Calculated properties

Calculations on Sr3Ca3Ru4O14 (P1, no. 1) with r2SCAN yield a bulk modulus of 162 GPa.

Calculations on La2ZrS5 (Pnma, no. 62) with r2SCAN yield a bulk modulus of 79 GPa.

With r2SCAN, we obtain for Ni7SbAs2 (I4/mmm, no. 139) a bulk modulus of 175 GPa.

Calculations on Pt2Te2Se (R-3m) with r2SCAN yield a bulk modulus of 35 GPa.

With r2SCAN, we obtain for Co2ZrAl (Fm-3m) a bulk modulus of 150 GPa.

With r2SCAN, we obtain for GaSiO3 (P-31m) a bulk modulus of 158 GPa.

With r2SCAN, we obtain for ScCuGa5 (P4/mmm) a bulk modulus of 86 GPa.

Calculations on La3In5O12 (Ia-3d) with r2SCAN yield a bulk modulus of 131 GPa.

Calculations on Sr7Sn(BO3)6 (R-3, no. 148) with r2SCAN yield a bulk modulus of 69 GPa.

With r2SCAN, we obtain for W2Mn3Si (P6_3/mmc, no. 194) a bulk modulus of 253 GPa.

With r2SCAN, we obtain for RbPt2Se3 (R-3m, no. 166) a bulk modulus of 30 GPa.

With r2SCAN+U, we obtain for CaPrCrO4 (Cmc21) a bulk modulus of 158 GPa.

With r2SCAN+U+rVV10, we obtain for MnHfCl6 (P-31c, no. 163) a bulk modulus of 17 GPa.

With r2SCAN, we obtain for GdIrIn (P-62m, no. 189) a bulk modulus of 117 GPa.

Calculations on La3O3S (R-3, no. 148) with r2SCAN yield a bulk modulus of 90 GPa.

Calculations on CuBSeS (I2_12_12_1, no. 24) with r2SCAN yield a bulk modulus of 109 GPa.

Calculations on Ag11V6O26 (P-1, no. 2) with r2SCAN+U yield a bulk modulus of 64 GPa.

With r2SCAN, we obtain for Sc4Pt3Ga (R-3m, no. 166) a bulk modulus of 130 GPa.

Calculations on Zr2Ir (I4/mcm) with r2SCAN yield a bulk modulus of 140 GPa.

With r2SCAN, we obtain for Ti2BN (Cmcm, no. 63) a bulk modulus of 241 GPa.

With r2SCAN, we obtain for NaNb2O4 (Pbcm, no. 57) a bulk modulus of 105 GPa.

With r2SCAN, we obtain for tetragonal CsN3 a bulk modulus of 18 GPa. When it is measured, the bulk modulus is 18 GPa.

With r2SCAN, we obtain for Ta4GaC3 (P63/mmc) a bulk modulus of 254 GPa.

Calculations on Sc5GeSe5 (C2/m) with r2SCAN yield a bulk modulus of 73 GPa.

Calculations on Rb2Zn3SiP4 (Ibam, no. 72) with r2SCAN+rVV10 yield a bulk modulus of 40 GPa.

Calculations on Ta4Ru (I4/m, no. 87) with r2SCAN yield a bulk modulus of 230 GPa.

Calculations on Cu2CdSnSe2S2 (C2) with r2SCAN+rVV10 yield a bulk modulus of 69 GPa.

With r2SCAN, we obtain for La2Au3In5 (Cmc2_1, no. 36) a bulk modulus of 78 GPa.

Calculations on Nb4AlC3 (P63/mmc) with r2SCAN yield a bulk modulus of 226 GPa.

With r2SCAN, we obtain for V3N2 (R-3c, no. 167) a bulk modulus of 300 GPa.

Calculations on Sc3AsTe2 (R-3m, no. 166) with r2SCAN yield a bulk modulus of 75 GPa.

Calculations on CdIn7 (Fm-3m, no. 225) with r2SCAN yield a bulk modulus of 42 GPa.